r²SCAN+rVV10 predicts that the etch step (*Si)SiH2F + H2O(g) → *SiH + SiH2F(OH)(g) (H2O breaking the last Si-Si back bond) on Si(111):H (1 H per top Si) (in-plane cell area of 1.15 nm²) (remark: its k-points omit Γ, so the gap may be too wide) has a highest occupied level of the slab (before the step, relative to vacuum) of -5.18 eV, a lowest unoccupied level of the slab (before the step, relative to vacuum) of -3.75 eV and a highest occupied level of the slab (after the step, with any gaseous product gone, relative to vacuum) of -5.05 eV. r²SCAN+rVV10 predicts that an inhibitor layer of aniline (bound by aniline → C6H6N* + H*, opening a bond of the surface) on a-SiO₂ substrate with 4.1 Si-CH₃ sites per square nanometre (1.45 nm² surface unit cell, packing density 0.7 molecules/nm²) (remark: one patch of a glass that a learned potential made; sensitive to the site; the slab may have a lower form; this layer may not form) has a highest occupied level of the slab (relative to vacuum) of -5.26 eV and a lowest unoccupied level of the slab (relative to vacuum) of -1.25 eV. r²SCAN+rVV10 gives the reaction N-SiH3* + N → N-SiH2* + NH (hydrogen abstraction by a radical; following N-H* + SiH3(NiPr2) → N-SiH3* + HNiPr2; the grafted Si is bonded to one NH of the surface) on β-Si₃N₄(0001) functionalized with 6.0 NH₂ and 6.0 NH per square nanometer (simulation cell of area 1.50 nm²) a highest occupied level of the slab (before the step, relative to vacuum) of -4.54 eV, a lowest unoccupied level of the slab (before the step, relative to vacuum) of -0.65 eV and a change in the cell's outward dipole (at the transition state, from the surface before the step) of -0.15 e Å. HSE06//r²SCAN+rVV10 gives amorphous HfO₂ with an initial OH coverage of 6.7 nm⁻², after substitution of 6.7 OH/nm² by Br (cell area 1.20 nm²) (remark: a rebuilt layer, which a real surface needn't reach; one patch of a glass that a learned potential made) a highest occupied level of the slab (relative to vacuum) of -8.03 eV and a lowest unoccupied level of the slab (relative to vacuum) of -3.26 eV. r²SCAN+rVV10 predicts that the etch step (*Ge)(*GeH)2GeH + H2O(g) + NH3(g) → (*Ge)(*GeH)2Ge(OH) + H2(g) + NH3(g) (H2O replacing H, with NH3 as the proton's relay) on Ge(110), with one H on each top Ge atom (1.36 nm² cell) (remark: its k-points omit Γ, so the gap may be too wide) has a highest occupied level of the slab (before the step, relative to vacuum) of -4.97 eV, a lowest unoccupied level of the slab (before the step, relative to vacuum) of -2.84 eV and a highest occupied level of the slab (after the step, with any gaseous product gone, relative to vacuum) of -5.13 eV.